Simulation summary

formula & space group & method & G-modulus [GPa] & Young's modulus [GPa] \\
\hline
HfGe & Cmcm & r2SCAN & 67 & 172 \\
lead fluorobromide & P4/nmm & r2SCAN+rVV10 & 20 & 53 \\
TaNbPb & P4/nmm & r2SCAN & 26.6 & 71.1 \\
TbAlSi$_{2}$ & P$\bar{3}$m1 & r2SCAN & 43 & 109 \\
ordered Ba$_{1.5}$Sr$_{0.5}$Ge & P2$_{1}$/m & r2SCAN & 14 & 36 \\
YTi$_{3}$TaN$_{5}$ & Pmmn & PBEsol & 152 & 383 \\
TmFe2Si2 & I4/mmm & r2SCAN & 71 & 182 \\
GaAsO$_{3}$ & P6$_{3}$22 & r2SCAN & 24 & 60 \\